{"compound": "C6H8 (1,3-cyclohexadiene) adlayer on Ru(0001)", "system": "1.59 nm² cell, chd: 1,3-cyclohexadiene", "method": "rev-vdW-DF2", "remark": "at best metastable in rev-vdW-DF2; a forced packing, past saturation", "work function of the adsorbate-covered surface at 5.0 per nm² [eV]": 3.28, "average Bader charge per adsorbate at a coverage of 5.0 nm⁻² [e]": -0.35}
{"compound": "the reaction SiBrN(CH3)2* → SiN(CH3)2* + Br* on Si-terminated C54-TiSi2(111)", "method": "rev-vdW-DF2", "remark": "not checked against measurements", "energy change of the surface reaction, each species adsorbed on its own [eV]": 0.22}